| Crystal | Case | Method | Result |
|---|---|---|---|
| the gas-phase ligand exchange TaBr5 + BCl3 → TaBr4Cl + BBrCl2 | - | ωB97X-D3(BJ) | length of the new tantalum–chlorine bond in the first reaction product 2.31 Å; Ta-Cl Mayer BO (bond formed, product 1) 1.17; first product's Hirshfeld charge on tantalum 0.50 e; newly formed B–Br bond distance in product 2 1.90 Å; Mayer bond order of the second product's new boron–bromine bond 1.34; B Hirshfeld charge (product 2) 0.14 e |
| prereaction complex for the ligand exchange Ta(C2H5)(CH3)3Cl(g) + Zn(C2H5)2(g) → Ta(C2H5)2(CH3)3(g) + Zn(C2H5)Cl(g) | singlet | ωB97X-D3(BJ) | Ta–Cl distance (bond broken in the reaction) 2.40 Å; Ta-Cl Mayer bond order (bond broken by the reaction) 0.96; Zn–C distance (bond broken in the reaction) 1.97 Å; Zn-C Mayer bond order (bond broken by the reaction) 0.95; Ta–C distance (bond formed in the reaction) 3.87 Å; Ta-C Mayer bond order (bond formed by the reaction) 0.03 |
| pre-reaction complex of the gas-phase insertion Ta(CH3)3Cl2 + SiF2 → Ta(SiClF2)(CH3)3Cl | singlet | ωB97X-D3(BJ) | Ta–Cl distance (bond broken in the reaction) 2.39 Å; Ta-Cl Mayer bond order (bond broken by the reaction) 0.90; Ta–Si distance (bond formed in the reaction) 3.83 Å; Ta-Si Mayer bond order (bond formed by the reaction) 0.03; Si–Cl distance (bond formed in the reaction) 2.79 Å; Si-Cl Mayer bond order (bond formed by the reaction) 0.23 |